First-principles data

crystal; space group; system; functional; remark; IP [eV]
Cu2ZrS3; #12; (001) slab, t_film = 6.4 Å; r2SCAN; -; 4.63
PbPo; Fm-3m; (110) surface, 13.9 Å film; PBEsol; -; 4.55
AgCd2GaSe4; #121; (100) slab, t_film = 6.0 Å; PBEsol; -; 5.70
ordered W0.5Mo0.5S2; #8; atomically thin sheet, 1-layer slab; MVS; -; 6.15
RbKCdO2; I4mm; (110) surface, 8.5 Å film; WC; -; 3.63
double perovskite Ba2YOsO6; -; (110) slab, t_film = 11.8 Å; HSE06; not the ground state; 4.17
MnHfF6; #148; (10-10) slab, t_film = 8.3 Å; PBEsol+U; -; 6.59
Mg2Cd3S4Se; #44; (010) slab, t_film = 8.2 Å; HSE03; -; 6.26
Ba2CdB2O6; #12; (100) slab, t_film = 12.7 Å; PBEsol; -; 4.20
YTlSeTe; #187; (11-20) slab, t_film = 8.4 Å; HSEsol; -; 4.98
Sr2CaI6; #12; atomically thin sheet, 2-layer-thick film; r2SCAN+D3(BJ); -; 7.04
hexagonal La2O3; P-3m1; (10-11) surface, 8.9 Å film; PBEsol+D3; -; 2.07
ordered Ga0.5Al0.5Sb; #122; (110) slab, t_film = 17.4 Å; HISS+SOC; -; 5.09
Pb2SeTe; C2/m; (010) surface, 17.8 Å film; LDA; -; 4.97
TlO3Cl; #160; (11-20) slab, t_film = 11.9 Å; HSE06; -; 7.40
LiAgC2; P-6m2; (11-20) surface, 5.6 Å film; HSE06; -; 6.58